{"compound": "La2Pt", "space_group": "Pnma", "method": "DFT-r2SCAN", "shear modulus [GPa]": 15, "Young's modulus [GPa]": 42}
{"compound": "C4FTl", "space_group": "P1", "method": "r²SCAN+rVV10", "shear modulus [GPa]": 51, "Young's modulus [GPa]": 126}
{"compound": "ZrTi4N5", "space_group": "C2/m", "method": "DFT-r2SCAN", "shear modulus [GPa]": 179, "Young's modulus [GPa]": 442}
{"compound": "Sc3PtAu3Al2 intermetallic", "space_group": "Amm2", "system": "no spin", "method": "DFT-r2SCAN", "shear modulus [GPa]": 38, "Young's modulus [GPa]": 102}
{"compound": "titanium vanadium tungsten carbide (Ti2VWC4)", "space_group": "I4/mmm", "method": "DFT-r2SCAN", "shear modulus [GPa]": 224, "Young's modulus [GPa]": 543}
{"compound": "C14 Laves phase ThMn2", "space_group": "P63/mmc", "method": "DFT-r2SCAN", "shear modulus [GPa]": 49, "Young's modulus [GPa]": 116}
{"compound": "praseodymium iron boride (PrFe4B4)", "space_group": "P4_2/n", "method": "DFT-PBE", "shear modulus [GPa]": 123, "Young's modulus [GPa]": 310}
{"compound": "manganese iron cobalt boride (MnFeCoB)", "space_group": "F-43m", "method": "DFT-r2SCAN", "shear modulus [GPa]": 95, "Young's modulus [GPa]": 251}